{"formula": "clean Si(100)-p(2×2) asymmetric-dimer surface after addition of 10.2 Cl/nm²", "case": "one impact of a neutral 25 eV Ar atom, incidence ⊥ surface, Cl 1.95 Å off the incident axis at depth 1.1 Å, Si 1.75 Å off it at depth 4.3 Å, slab T = 0 K, depth from the top host atom (+ below, − above)", "xc": "r2SCAN molecular dynamics", "remark": "one trajectory, not a mean", "kinetic energy of the projectile (at 1.2 fs) [eV]": 25.03, "kinetic energy of the projectile (at 7.1 fs) [eV]": 24.97, "kinetic energy of the projectile (at 13 fs) [eV]": 24.43, "kinetic energy of the projectile (at 19.1 fs) [eV]": 22.42, "kinetic energy of the projectile (at 25.5 fs) [eV]": 19.28, "kinetic energy of the projectile (at 32.4 fs) [eV]": 18.40}